Crystal & Case & Method & Remark & Electron affinity (EA) [eV] \\
\hline
antimony(III) telluride & 2D sheet, isotropic in-plane strain of +1% & DFT-r2SCAN & - & 4.4 \\
PtSe2 & sheet & DFT-r2SCAN & - & 4.4 \\
bismuth(III) sulfide & 2D sheet, isotropic in-plane strain of +3.6% & rSCAN & - & 5.8 \\
Si₃C₅ & 2D sheet, isotropic in-plane strain of +0.8% & DFT-PBEsol & doubtful & 4.3 \\
Sn₂PtSSe₅ & 2D sheet, isotropic in-plane strain of +4.5% & DFT-PBE & doubtful & 4.8 \\
CaMg₂Cl₆ & 2D sheet & DFT-PBEsol & - & 2.7 \\
SnGeS₂Se₂ & 2D sheet & DFT-PBEsol & doubtful & 5.8 \\
GeSc2Se2Te2 & sheet & r2SCAN+rVV10 & doubtful & 5.9 \\
Bi₃SbTe₆ & 2D sheet & SCAN & - & 4.5 \\
WMoSe4 & sheet, +2.25% uniaxial strain along a shortest lattice vector, other dimensions held & DFT-PBE & - & 3.9 \\
Zn2NBr & sheet & HSE06@PBE & doubtful & 3.4 \\
ZrS2 & sheet & DFT-PBE & - & 5.3 \\